DFT results

SiOₓ (amorphous, x = 1.75, cell formula Si$_{40}$O$_{70}$), reaction Si-Si + H2 → Si-H + H-Si of one molecule with one Si-Si bond, at one 2.33 Å bond picked for a low transition state and as typical, with the attacked Si bonded to 3 O and 1 Si, and the leaving Si to 2 O and 2 Si at angles of 103°, 113° and 114° to the bond | rev-vdW-DF2 on r²SCAN+rVV10 geometries (remark: barely checked against measurements; the glass is a bond-switching model; other bonds change too; probably about 0.2 eV too low, to judge by coupled cluster on molecules) | reaction barrier measured from the free molecule and the empty glass 2.41 eV | activation barrier ΔE‡ referenced to the molecule's most stable precursor state at the bond 2.51 eV
monoclinic HfO$_{2}$ (P2$_{1}$/c), W$_{\mathrm{Hf}}$–La$_{\mathrm{Hf}}$ complex, charge +2, spin 1/2, about C1 symmetry, nucleus: O with 1 O at 2.09 Å and 4 Hf at 2.19 to 2.56 Å, with the most spin | r²SCAN on HSE06 geometries (remark: in a test radical the isotropic part was over 25% off the all-electron value) | ¹⁷O hyperfine coupling (A$_{xx}$ + A$_{yy}$ + A$_{zz}$)/3 -95.0 MHz | ¹⁷O dipolar hyperfine coupling T (A∥ = a$_{iso}$ + 2T) -77.2 MHz
α-cristobalite SiO2(101) with 4.9 single silanols per nm², O atom (in C6H15O6Si; bonded to C and O) of the adsorbed product of the step O-Si(OEt)3* + O3 → O-Si(OEt)2(OCHMe-OOOH)* (earlier: Si(OEt)4 binds at O-H and loses OEt as EtOH), coverage 0.61 per nm² | r²SCAN+rVV10 (remark: the product may have lower forms) | O–C bond length 1.41 Å | O–O bond length 1.47 Å | vertical position with respect to the top non-H surface atom prior to adsorption 1.5 Å
N on O's site in amorphous In-Ga oxide (In:Ga = 1:5), Fermi level at the conduction band minimum, against ½N2 and ½O2 | r2SCAN meta-GGA (remark: a learned potential made the glass; not checked against measurements, and a related check on crystals missed; a single hole may be bound too weakly) | standard deviation of the defect formation energy across sites (q = 0) 0.22 eV
fluorine substituting for oxygen in amorphous gallium zinc oxide with Ga:Zn = 1:5, at an O site originally bonded to Zn at 1.88 Å, Zn at 1.90 Å, Ga at 1.98 Å | r2SCAN meta-GGA (remark: a learned potential made the glass; not checked against measurements; one site in one model) | Fermi level, counted upwards from the conduction band minimum, at which the ion takes two electrons and parts into a neutral O vacancy and a distant ion (charge +1) 0.61 eV
Si-I, Fe$_{\mathrm{i}}$–Au$_{\mathrm{Si}}$ complex, in its lowest form at each charge | DD-r²SCAN (remark: the spin is unsure) | V$_{rel}$ (q = 0) 7.2 Å3 | lowest (most negative or least positive) strain derivative of the formation energy among defect orientations, (001) biaxial tension, q = 0 -168 meV/% | max. slope of formation energy vs. (001) biaxial tensile strain across orientational variants of the defect, charge 0 0 meV/% | strain derivative of the defect formation energy for uniaxial stress along [110] (tensile strain positive), charge state 0, minimum over defect orientations -87 meV/% | strain sensitivity of the defect formation energy under [110] uniaxial tensile stress, signed maximum over orientations (q = 0) 20 meV/%
wurtzite GaN (P6$_{3}$mc), Au$_{\mathrm{i}}$ defect, charge 0, spin 1/2, about C1 symmetry, nucleus: N with 4 Ga at 1.93 to 1.98 Å, 3.08 Å from the atom with the most spin | DD-PBE0 on HSE06 geometries | a$_{iso}$(¹⁴N) 26.2 MHz | ¹⁴N anisotropic hyperfine constant b (A∥ = a + 2b) 2.41 MHz | net spin within the atom's Voronoi cell 0.056 electrons
amorphous oxide with a metal composition of In:Ga:Zn = 3:2:1, Ga atom (bonded to 5 O; 3.80 Å from the defect) at an O vacancy with one H 2.9 Å away (charge -1; as H on metal; the missing O was bonded to 1 In, 1 Ga and 2 Zn; the metals nearest to the vacant site are Ga at 1.7 Å, In at 1.9 Å, Zn at 2.2 Å, Zn at 2.3 Å and In at 3.6 Å) | r2SCAN meta-GGA (remark: not checked against measurements; a learned potential made the glass; it may ionize in a larger cell; metals trap two of the electrons, and in HSE06 such forms are almost never as stable as charge +1; without the cell's charged background, about 0.2 eV higher per unit of positive charge; with the core hole its sign may differ) | initial-state contribution to the Ga 1s binding energy shift from the average over Ga atoms in the defect-free film -0.08 eV | initial-state Ga 1s core-level binding energy shift relative to the same atom in the defect-free structure -0.08 eV
amorphous oxide with a metal composition of In:Ga:Zn = 5:1:6, In atom (bonded to 6 O; 2.81 Å from the defect) at interstitial H (charge -1; as H on metal; nearest metals In at 1.8 Å, In at 1.9 Å, In at 2.8 Å, Ga at 3.1 Å and In at 3.5 Å) | r2SCAN meta-GGA (remark: not checked against measurements; a learned potential made the glass; usually not the lowest form at this charge; includes a lasting rearrangement of the glass; without the cell's charged background, about 0.2 eV higher per unit of positive charge; with the core hole its sign may differ) | initial-state contribution to the In 1s binding energy shift from the average over In atoms in the defect-free film -0.26 eV | initial-state In 1s core-level binding energy shift relative to the same atom in the defect-free structure -0.14 eV
gas-phase reaction Hf(SiMe3)(OMe)3 → Hf(OMe)3 + SiMe3 | a collision-limit estimate on ωB97M(2)//PBE0-D3(BJ) (remark: not checked against measurements) | upper-limit estimate of log10(k$_{∞}$ / s⁻¹) at T = 200 °C -10.0 | upper-limit estimate of log10(k$_{∞}$ / s⁻¹) at T = 300 °C -4.9 | upper-limit estimate of log10(k$_{∞}$ / s⁻¹) at T = 400 °C -1.2
Cl_ad on free-standing ML 2H-MoS$_{2}$ at 4% tensile biaxial strain | HSE06 hybrid DFT (remark: a charge is only barely stable; such values missed their lab check) | (0/-) charge transition level above the VBM 1.22 eV | (0/-) charge transition level below the CBM 0.07 eV | absolute (0/-1) transition level (vacuum level = 0) -4.93 eV
IrO$_{2}$ (P4$_{2}$/mnm), K diffusion via vacancies, on Ir's site, paired with a vacancy of Ir | r2SCAN meta-GGA (remark: this method missed its lab check; a structure wasn't relaxed in its final electronic state; an upper bound) | diffusion activation energy at constant vacancy concentration 4.14 eV
the gas-phase ligand exchange Si(CH3)4 + SiH3N(CH3)2 → Si(CH3)3(N(CH3)2) + SiH3CH3 | transition-state theory with Eckart tunneling on PBE0-D3(BJ)//ωB97X-D3(BJ) (remark: not checked against measurements) | log10 k at 100 °C (high-pressure limit, k in cm³ molecule⁻¹ s⁻¹) -46.2 | log10 k at 200 °C (high-pressure limit, k in cm³ molecule⁻¹ s⁻¹) -39.9 | log10 k at 300 °C (high-pressure limit, k in cm³ molecule⁻¹ s⁻¹) -35.8 | log10 k at 400 °C (high-pressure limit, k in cm³ molecule⁻¹ s⁻¹) -32.9
atomic F adsorbed on Al-terminated γ-TiAl(110) precovered with 21.2 F per nm², 1.37 nm² cell | optB88-vdW//rev-vdW-DF2 (remark: the same calculation in rev-vdW-DF2 missed its lab check on clean surfaces; the surface itself rearranges; an adsorbed state may be short-lived; the layer has a lower arrangement that the search missed; may include a further rebuilding of the surface; the layer is metastable) | E$_{ads}$ (negative if bound) -6.46 eV
beta-Ga$_{2}$O$_{3}$ (C2/m), Mg$_{\mathrm{Ga}}$–Ge$_{\mathrm{Ga}}$ complex, charge +1, spin 1/2, on the Ga site with 4 O at a mean 1.84 Å and the Ga site with 6 O at a mean 2.00 Å, about C1 symmetry, nucleus: O with 2 Ga at 1.90 Å and 1 Mg at 2.10 Å, with the most spin | DD-PBE0 on HSE06 geometries | ¹⁷O hyperfine coupling (A$_{xx}$ + A$_{yy}$ + A$_{zz}$)/3 -76.7 MHz | ¹⁷O dipolar hyperfine coupling T (A∥ = a$_{iso}$ + 2T) -93.3 MHz | quadrupolar coupling constant χ of oxygen-17 -7.35 MHz | net spin within the atom's Voronoi cell 0.586 electrons
wurtzite ZnO (P63mc), Tc on Zn's site, charge +1, spin 2, about Cs symmetry, nucleus: Zn with 4 O at 1.93 to 2.03 Å, 2.99 Å from the atom with the most spin, mean of 2 alike | r²SCAN on HSE06 geometries (remark: the isotropic part lacks core polarization) | a$_{iso}$(⁶⁷Zn) 4.51 MHz | axial component (A∥ − A$_{iso}$)/2 of the ⁶⁷Zn hyperfine tensor 0.12 MHz